Computed values

formula	case	method	remark	ΔETS relative to the clean surface (gas-phase reference for both) [eV]
decomposition of adsorbed Mo(N(CH₃)₂)4 to adsorbed Mo(CH₃NCH₂)(N(CH₃)₂)3 and adsorbed H on molybdenum (110) precovered with 11.4 oxygen atoms per square nanometer	slab area 1.75 × 10⁻¹⁴ cm² per cell	RPBE//rev-vdW-DF2	the layer has a lower arrangement that the search missed; it binds differently on the clean surface	1.52
the reaction NH3* → NH2* + H* on Ru(0001) precovered with 1.3 (Cp) per nm²	1.59 nm² cell	r2SCAN+rVV10//rev-vdW-DF2	the same calculation in rev-vdW-DF2 missed its lab check on clean surfaces' barriers; the clean surface's cell may differ in width	0.16
hydrogen transfer to the surface (Si₃H₈* → SiH₃SiH₂SiH₂* + H*) on Si-terminated C54-TiSi₂(111) with an initial Cl adatom density of 10.3 nm⁻²	slab area 1.36 × 10⁻¹⁴ cm² per cell	RPBE//rev-vdW-DF2	the layer has a lower arrangement that the search missed; the surface itself rearranges; counts from the reactant's rearranged layer; the top may be too high, as its layer is in a higher form than the reactant's; may include a further rebuilding of the surface; it binds differently on the clean surface	2.59
reaction Ir(EtCp)(chd)* → Ir(cyclo[C(CHCH3)CHCHCHCH])(chd)* + H* on Ir(111) precovered with 1.2 (EtCp) per nm²	1.61 nm² cell, chd: 1,3-cyclohexadiene	RPBE//rev-vdW-DF2	-	0.54
the reaction AlH(CH3)2* → Al(CH3)2* + H* on Al/Ni-terminated NiAl(110) precovered with 8.5 CO per nm²	0.94 nm² cell	r2SCAN+rVV10//rev-vdW-DF2	the same calculation in rev-vdW-DF2 missed its lab check on clean surfaces' barriers; it binds differently on the clean surface	1.24
the reaction NH2* → NH* + H* on Si-terminated tetragonal MoSi2(112) precovered with 9.7 N per nm²	1.24 nm² cell	rev-vdW-DF2	this method missed its lab check on clean surfaces' barriers; the layer has a lower arrangement that the search missed; the barrier may be too high, as the path starts above the reactants' lowest state; the surface itself rearranges; may include a further rebuilding of the surface; the barrier may be too low, as DFT didn't follow the whole path	-0.19
reaction Al(N(CH3)2)2* → Al(N(CH3)2)* + N(CH3)2* on Al-terminated θ-CuAl2(001) precovered with 13.7 O per nm²	slab area 1.46 × 10⁻¹⁴ cm² per cell	RPBE//rev-vdW-DF2	the layer has a lower arrangement that the search missed; the saddle has no imaginary mode on a rigid slab; the surface itself rearranges; the layer rearranges into a lower form than its reference; may include a further rebuilding of the surface	-1.46
reaction Rh(cod)(Cp)* → Rh(cyclo[CH2CH2CHCHCH2CHCHCH])(Cp)* + H* on Rh(111) precovered with 3.8 NH per nm²	1.57 nm² cell, cod: 1,5-cyclooctadiene	rev-vdW-DF2	this method missed its lab check on clean surfaces' barriers; it binds differently on the clean surface	0.37
reaction Ni(CH2CHCH2)(Cp)* → Ni(CH2CHCH2)* + (Cp)* on Ni/Si-terminated NiSi(111) precovered with 13.0 Si per nm²	slab area 1.16 × 10⁻¹⁴ cm² per cell	optB88-vdW//rev-vdW-DF2	the same calculation in rev-vdW-DF2 missed its lab check on clean surfaces' barriers; the clean surface was searched harder than the layer; DFT didn't follow the whole path; it binds differently on the clean surface; the clean surface's value is doubtful	1.58